Computed values

- CuPd3Se6 (space group R3): r²SCAN L* 82, CIELAB red-green coordinate a* -2, yellowness (b*) -1, C*_ab 2
- tetragonal Ag9ZnIn2 (space group P4/mmm): r²SCAN second-order elastic constant C11 110 GPa, second-order elastic constant C12 88.2 GPa, second-order elastic constant C13 89.6 GPa, second-order elastic constant C33 106 GPa, second-order elastic constant C44 44.6 GPa, second-order elastic constant C66 38.5 GPa
- tetragonal AgInSiSe4 (space group I-4): r2SCAN + spin-orbit coupling SOC-induced valence-band spin splitting 22 meV, coefficient α of the SOC-induced valence-band spin splitting 0.34 eV Å, spin splitting of the conduction band 0.00 meV
- hexagonal PrRu3B2 (space group P6/mmm): r²SCAN interband part of Im ε(ω) at a photon energy of 3 eV 16, interband part of Im ε(ω) at a photon energy of 5 eV 6.6
- hexagonal ZrZn5 (space group P6/mmm): r²SCAN maximum ρλ over the transport axes 25.0 ×10⁻¹⁶ Ω m²
- scheelite-type rubidium pertechnetate: r²SCAN first-neighbor distance r(Tc–O) 1.71 Å, first-neighbor distance r(Rb–O) 2.92 Å
- monoclinic La6Ir2TeSe3 (space group C2/m): r2SCAN+rVV10 shear modulus μ 31.6 GPa, Young modulus 81.9 GPa, Poisson ratio 0.30, density 7.55 g/cm3, B 66.7 GPa, universal elastic anisotropy (A_U) 0.47
- YSnSi (space group Cmcm): r²SCAN bulk modulus 73 GPa